Calculated properties

Compound	Symmetry	Case	Functional	Remark	ΔEf [eV atom⁻¹]
VRu2Zn	P4/mmm	-	LDA	doubtful: it includes the strain energy of another functional's geometry	-0.2
TaAs	I41md	-	PBEsol	-	-0.6
AgHfZrPd	P4mm	-	RPA@r²SCAN	-	-0.4
HfRh2AsP	P-3m1	2 + 2 superlattice	PET-OMat-S (machine-learned potential)	-	-0.8
Ca4Co3Ir3Pb2	R-3m	1 + 1 superlattice	r2SCAN	doubtful: it includes the strain energy of another functional's geometry	-0.1
SnGeSi2C2	Pmm2	2 + 2 superlattice	vdW-DF2	-	0.6
Y3GaN	Pm-3m	-	r2SCAN	-	-1.2
Al2NbVO8	F-43m	1 + 1 superlattice	MS2	doubtful: it includes the strain energy of another functional's geometry	-2.5